Within r2SCAN+rVV10, the m-WO3(001)-supported W_6 cluster (bare support) (most stable structure that is 3D or stands on the surface) is found to have a shortest W-W distance within the cluster of 2.33 Å, a shortest distance to a surface O atom of 1.98 Å, a net Bader charge on the cluster of 2.79 e, a net Hirshfeld spin moment on the cluster of 0.9 μB and an adhesion energy against the free cluster frozen in this shape (positive if bound) of 12.09 eV.

A copper interstitial defect adjacent to substitutional barium on the hafnium site (Cu_{i}–Ba_{Hf}) in monoclinic HfO2 (space group P21/c) (charge 0, spin 1/2, about C1 symmetry, nucleus: Hf with 7 O at 2.06 to 2.22 Å and 1 Cu at 2.55 Å, 2.55 Å from the atom with the most spin) was studied in DD-PBE0 on HSE06 geometries, where its net spin on the atom (in its Voronoi cell) equals -0.005 electrons.

CuZn (space group Pm-3m) (in tension along [100], other stresses relaxed) was studied in RPBE (remark: so low a stress is rough, and there may be a later peak), where its true tensile stress (at 3.8% tensile strain) equals 0.45 GPa, its true tensile stress (at 5% tensile strain) equals 0.36 GPa and its true tensile stress (at 7.5% tensile strain) equals 0.25 GPa.

Within harmonic transition-state theory on RPBE//rev-vdW-DF2, Ti(CH3)Cl3* dissociation to Ti(CH2)Cl3* and H* on CH3-precovered (8.8 nm⁻²), Si-terminated C54-TiSi2(111) (1.36 nm² of surface per periodic cell) (remark: the surface itself rearranges; the layer rearranges into a higher form than its reference, and a lower one may exist; may include a further rebuilding of the surface; may be too fast, as any rise to the separated fragments isn't counted) is found to have a log10 of the reaction probability per collision from the gas (300 °C, if the layer doesn't block it) of -40.1.

CHOH adsorbed on the Al-terminated NiAl(100) surface was studied in r2SCAN+rVV10//rev-vdW-DF2 (remark: the same calculation in rev-vdW-DF2 missed its lab check), where its formation energy (against CH4(g), H2O(g) and H2(g)) equals 0.90 eV.

Within HSE06 at r2SCAN's lattice, a nitrogen-site vacancy adjacent to substitutional boron on the aluminum site (V_{N}–B_{Al}) in AlN (q = +3, point group Cs) is found to have a mean distance from B to 3 N neighbours (for the defect's B) of 1.523 Å.

A self-supporting film (orientation (001), thickness 1.17 nm) of TaAs (space group I41md) (8 atomic layers thick, inequivalent surfaces, Ta-terminated top covered by an ordered fluorine overlayer at 8.4 atoms nm⁻²) was studied in DFT-r2SCAN, where its relaxed interlayer spacing (layers 1 and 2 from the top) equals 0.917 Å, its relaxed interlayer spacing (layers 2 and 3 from the top) equals 1.986 Å and its relaxed interlayer spacing (layers 3 and 4 from the top) equals 0.979 Å.

the reaction Ti(CH3)Cl3* + Al* → Ti(CH3)Cl2* + AlCl* on Al-terminated γ-TiAl(110) precovered with 17.5 Al per nm² (1.37 nm² cell) was studied in harmonic transition-state theory on optB88-vdW//rev-vdW-DF2 (remark: the same calculation in rev-vdW-DF2 missed its lab check on clean surfaces' barriers; only an estimate, as no saddle converged; may be too fast, as any rise to the separated fragments isn't counted), where its log10 of the forward rate constant in s⁻¹ (200 °C, per site at unit coverages) equals 12.6, its log10 of the forward rate constant in s⁻¹ (300 °C, per site at unit coverages) equals 12.6 and its log10 of the forward rate constant in s⁻¹ (400 °C, per site at unit coverages) equals 12.5.

wurtzite Al0.67Sc0.33N with Y on 16.7% of the cation sites ((0001) film at +1% biaxial strain, one quasi-random Al24Sc16Y8N48 cell, uniform polarization reversal through the layered hexagonal structure) was studied in DFT (LDA) (remark: not checked against measurements), where its switching barrier equals 85.5 meV per formula unit and its energy of the reversed state relative to the start, with the dopants left in place equals 0.8 meV per formula unit.

Within ωB97X-D3(BJ), the transition state of the gas-phase protolysis Ti(CH3)2Cp2 + HI → Ti(CH3)2CpI + CpH (singlet path, step 2 of 2) is found to have a Ti-C distance (bond that the reaction breaks) of 2.55 Å, a Ti-C Mayer bond order (bond that the reaction breaks) of 0.99, a H-I distance (bond that the reaction breaks) of 2.54 Å, a H-I Mayer bond order (bond that the reaction breaks) of 0.14, a Ti-I distance (bond that the reaction forms) of 3.77 Å and a Ti-I Mayer bond order (bond that the reaction forms) of 0.32.

a bilayer of α-In2Se3-type Al2Se3 (fourfold side down) midway between AbBcA BcCaB and AbBcA CaAbC stacking (sites lettered from the bottom, anions in capitals) was studied in r2SCAN+rVV10 (remark: not checked against measurements; rough, as the gap is nearly or fully closed), where its energy relative to AbBcA BcCaB stacking equals 14.95 meV per unit cell, its interlayer spacing between the facing atomic planes equals 3.471 Å and its electrostatic potential step (vacuum above minus below) equals -3818.3 mV.

Within DD-RSH-CAM, substitutional palladium on the scandium site (Pd_{Sc}) in bixbyite Sc2O3 (Wyckoff 8a site, 6-fold coordinated by O, mean neighbour distance 2.12 Å) (remark: this charge state isn't settled) is found to have a distance from the Pd atom to its nearest neighbour, O (charge +3) of 1.99 Å and a displacement of the Pd atom from the lattice site (charge +3) of 0.02 Å.

cation–anion codoped Pca2₁ Hf0.5Zr0.5O2 (Sc on 3.12% of cation sites, H on 1.56% of anion sites) (relaxed lattice parameters and positions (zero stress), one Zr16Hf15ScO63H SQS, no configurational averaging) was studied in DFT-HSE06 (remark: not checked against measurements), where its Hill bulk modulus equals 213 GPa and its Hill shear modulus equals 112 GPa.

The reaction B-O + H2 → B-H + H-O of one molecule with one B-O bond in boron-doped amorphous silica (4 B per 15 Si, Si30B8O72 supercell) (at a representative 1.37 Å B–O bond, attacked B coordinated by 3 O, leaving O by 1 B and 1 Si, B–O–Si angle 118°) was studied in transition-state theory on r2SCAN+rVV10 (remark: not checked against measurements; the glass is a bond-switching model; the attacked bond doesn't fully break; no tunnelling or back reaction), where its log10 of the prefactor in s⁻¹ (including the zero-point term, 900 °C) equals 11.9.

the gas-phase ion-pair dissociation e⁻ + WCl3Br2 → WCl2Br2⁺ + Cl⁻ + e⁻ was studied in CCSD(T)//ωB97X-D3(BJ) (remark: not checked against measurements; some of this molecule's thresholds have a large triples correction), where its thermochemical threshold energy at 0 K equals 7.11 eV.

The reaction Mg-O + NH3 → Mg-NH2 + H-O of one molecule with one Mg-O bond in amorphous phase of MgSiO3 (at one 1.88 Å bond picked for a low product, with the attacked Mg bonded to 4 O, and the leaving O to 1 Si and 2 Mg at angles of 118° and 119° to the bond, at the transition state) was studied in r2SCAN+rVV10 (remark: a learned potential made the glass; other bonds change too; the attacked bond doesn't fully break), where its Bader charge of the attacked Mg equals 1.70 e, its Bader charge of the leaving O equals -1.50 e, its Bader charge of the molecule's N equals -1.50 e and its Bader charge of the transferred H equals 0.54 e.

Within r2SCAN+rVV10 on rescaled rev-vdW-DF2 geometries, inward diffusion of Si at the Al-terminated Al3Ti(110) surface (1.4 Si atoms/nm², from its most stable site up to 2.15 Å deep to that 2.15 to 5 Å deep) (remark: not checked against measurements; metastable, as a structure with a displaced host atom lies over 1 eV lower; a lower minimum on the outer side makes the barrier from there higher; the saddle leads to a state with a displaced host atom; not the effective barrier, as the route passes a lower minimum that would trap the atom) is found to have an energy of the saddle point relative to the starting site (without zero-point energy) of 0.97 eV.

initially bare diamond(100), with symmetric dimers (2×1), after adsorbing 7.9 HCl per nm² (simulation cell with a 1.01 nm² cross-section parallel to the surface) was studied in rev-vdW-DF2//r2SCAN+rVV10 (remark: r2SCAN+rVV10 missed its lab check on level shifts; r2SCAN+rVV10's magnetism here may be an artefact), where its shift of the vacuum level from the unmodified surface (against the potential deep in the slab) equals -0.56 eV.

Within r2SCAN with half a core hole, an O atom (neighbours Ga at 1.85 Å (which has 4 O), Zn at 1.95 Å (4 O), Zn at 1.98 Å (4 O), Zn at 2.29 Å (5 O)) in a-Ga-Zn-O (cation ratio Ga:Zn = 1:5) (defect-free, melt-quenched sample 6, broadened by 1 eV, energy scale aligned to the experimental peak of ZnO) (remark: such values missed their lab check; a learned potential made the glass) is found to have an onset of the O K-edge absorption (where the cross-section reaches 0.25 Mb) of 532.49 eV, a centroid of the O K-edge absorption (over 528 to 548 eV) of 538.84 eV, a peak energy of the O K-edge absorption (1st of 2 peaks) of 535.2 eV and a peak energy of the O K-edge absorption (2nd of 2 peaks) of 537.5 eV.

Within HSE06 on r2SCAN geometries, a Zn atom (bonded to 5 O; 3.01 Å from the defect) at an O vacancy holding one H (charge -1; as H on metal; the missing O was bonded to 3 In and 2 Zn; nearest metals In at 1.8 Å, Zn at 2.1 Å, In at 2.3 Å, In at 2.8 Å and Zn at 2.9 Å) in amorphous In-Zn oxide (In:Zn = 1:2) (remark: such values missed their lab check; a learned potential made the glass; it may ionize in a larger cell; metals trap two of the electrons, and in HSE06 such forms are almost never as stable as charge +1) is found to have a quadrupole coupling C_Q of ⁶⁷Zn of -9.8 MHz.

MgAl2O4 (space group Fd-3m) (spinel structure, shear on (111) along [1-10], other stresses relaxed) was studied in DFT-r2SCAN, where its strain normal to the plane (at 1.4% shear strain) equals 0.0 %, its strain normal to the plane (at 3.5% shear strain) equals 0.0 %, its strain normal to the plane (at 7% shear strain) equals 0.0 %, its strain normal to the plane (at 10.5% shear strain) equals 0.0 %, its strain normal to the plane (at 14% shear strain) equals 0.0 % and its strain normal to the plane (at 17.5% shear strain) equals -0.1 %.

an antiparallel bilayer of H-WTe2 on HfS2 in AbC BaB stacking (site order bottom to top, uppercase = anion, coherently strained layers) was studied in optB86b-vdW (remark: not checked against measurements; rough, as the gap is nearly or fully closed; sensitive to the choice of valence shells), where its energy relative to AbC AcA stacking equals 30.96 meV per unit cell and its interlayer spacing between the facing atomic planes equals 3.322 Å.

a polar o-phase (Pca21) HfO2 (100) film with 6 layers of metal ions and vacuum on both sides (c-polar, 1×2 surface cell (51 Å²), clean faces, 1 Nb_Hf + 1 N_O, both at the second cation layer) was studied in PBEsol on r2SCAN+rVV10 geometries (remark: not checked against measurements; the doped film is only metastable), where its solution energy (taking up monoclinic NbON and giving off monoclinic HfO2) equals 0.396 eV per Nb and its change on doping in the vacuum-level step (face near the dopants minus far face) equals -0.16 eV.

A Ga atom (bonded to 4 O; 3.17 Å from the defect) at an O vacancy holding two H (charge 0; as two H on metals; the missing O was bonded to 2 Ga; nearest metals Ga at 1.7 Å, Ga at 1.9 Å, Ga at 2.6 Å, In at 3.4 Å and In at 3.5 Å) in a-In-Ga-O (cation ratio In:Ga = 1:2) was studied in DFT-r2SCAN (remark: not checked against measurements; a learned potential made the glass; includes a lasting rearrangement of the glass; with the core hole its sign may differ), where its initial-state Ga 1s binding-energy shift (relative to its element's mean in the defect-free film) equals -0.21 eV and its initial-state Ga 1s binding-energy shift (relative to the same atom without the defect) equals -0.34 eV.